Task: estimate the rev-vdW-DF2 result for HfMnTe4 (P-3m1).
Answer: volume per atom 27.3 Å3/atom

Task: estimate the HSE result for Sc5SiSeS3 (Cm) (-1.2% biaxial strain in the (010) plane).
Answer: volume per atom 18.3 Å3/atom

Q: What does r²SCAN give for SnTi2Ca2O8 (No. 12) (+1.5% [001] uniaxial strain)?
A: The volume per atom is 13.0 Å3/atom.

Task: estimate the r2SCAN+D3(BJ) result for TiSe5 (Cmcm) (+1.2% biaxial strain in the (010) plane).
Answer: volume per atom 24.6 Å3/atom